r2SCAN gives ScIr2Ga7 in I4/mmm an interband ε2 (0.5 eV) of 83, an interband ε2 (0.75 eV) of 40, an interband ε2 (1 eV) of 26, an interband ε2 (1.25 eV) of 18, an interband ε2 (1.5 eV) of 18 and an interband ε2 (2 eV) of 14. r2SCAN predicts that Nb8C2N in C2/m has a colour CIELAB (L*) of 79, a colour CIELAB (a*) of 0.00, a colour CIELAB (b*) of 1 and a colour CIELAB (C*) of 1. r2SCAN gives Ba2AgO2Cl2 in I4/mmm a field gradient Vzz (O) of 14.4 ×10²¹ V/m², a field gradient's asymmetry (O) of 0.10, a quadrupole coupling size (O) of 8.90 MHz, a highest NQR line (O) of 2.66 MHz, a field gradient Vzz (Cl) of 0.27 ×10²¹ V/m² and a field gradient's asymmetry (Cl) of 0.00. r2SCAN gives Ru2YGe2B in P4/mmm a states at the Fermi level of 0.41 per eV per atom.